Calculated properties

CuAlGe2P4 in I-4, no. 82, neutral copper antisite on the germanium site (site 1 of 2), 32-atom supercell, referenced to the pure elements by WC (remark: doubtful: it includes the strain energy of another functional's geometry) → energy of formation 1.35 eV
BaCu2Se2 in I4/mmm, no. 139, neutral selenium self-interstitial, 25-atom supercell, referenced to the pure elements by optB88-vdW → energy of formation 1.26 eV
Fe6AlAsN2 in I-42m, no. 121, neutral aluminum antisite on the iron site (13-fold site), 40-atom supercell, referenced to the pure elements by PET-OMat-S (machine-learned potential) → energy of formation 0.53 eV
ZnGeN2 in R3m, no. 160, neutral nitrogen self-interstitial, 28-atom supercell, referenced to the pure elements by DFT (LDA) (remark: doubtful: it includes the strain energy of another functional's geometry) → energy of formation 2.50 eV
SnSSe in R3m, no. 160, neutral tin vacancy (site 2 of 2), 24-atom supercell, referenced to the pure elements by DFT-PBEsol → energy of formation 5.22 eV
Janus PtSSe in P3m1, no. 156, neutral platinum vacancy, 27-atom supercell, referenced to the pure elements by DFT-PBE (remark: doubtful: it includes the strain energy of another functional's geometry) → energy of formation 2.15 eV
Ti4Al2CN in P-3m1, no. 164, neutral carbon antisite on the nitrogen site, 32-atom supercell, referenced to the pure elements by DFT-PBE → energy of formation 1.58 eV
TiNb2MoN4 in Pmm2, no. 25, neutral molybdenum vacancy, 32-atom supercell, referenced to the pure elements by MACE-MPA-0 (machine-learned potential) → energy of formation -0.31 eV
ordered Ga0.5Al0.5N in P3m1, no. 156, neutral aluminum antisite on the gallium site, 36-atom supercell, referenced to the pure elements by PET-OMat-S (machine-learned potential) → energy of formation -1.92 eV
Cd2ZnSSe2 in I-4m2, no. 119, neutral selenium vacancy, 30-atom supercell, referenced to the pure elements by DFT-PBEsol (remark: doubtful: it includes the strain energy of another functional's geometry) → energy of formation 2.94 eV
SnSi2CGe2 in P3m1, no. 156, neutral germanium antisite on the carbon site, 24-atom supercell, referenced to the pure elements by DFT-PBEsol → energy of formation -0.82 eV
3R-WS2, neutral sulfur self-interstitial, 36-atom simulation cell, W-rich chemical potentials by r2SCAN+rVV10 (remark: doubtful: it includes the strain energy of another functional's geometry) → energy of formation 6.23 eV
MgZn5S3Te3 in Pm, neutral Te vacancy (site 2 of 3), 24-atom cell, from the pure elements by DFT-PBEsol → energy of formation 2.82 eV
ordered LiTa0.5Nb0.5O3 in R3, no. 146, neutral niobium vacancy, 40-atom supercell, referenced to the pure elements by revPBE (remark: doubtful: it includes the strain energy of another functional's geometry) → energy of formation 16.66 eV
ordered Sc0.5In0.5N in Amm2, no. 38, neutral indium vacancy (site 2 of 3), 24-atom supercell, referenced to the pure elements by MACE-MPA-0+D3(BJ) (machine-learned potential) → energy of formation 3.61 eV
Sc2MnGeTe5 in P3m1, no. 156, neutral tellurium vacancy (site 3 of 5), 36-atom supercell, referenced to the pure elements by SevenNet-l3i5 (machine-learned potential) (remark: doubtful: it includes the strain energy of another functional's geometry) → energy of formation 2.08 eV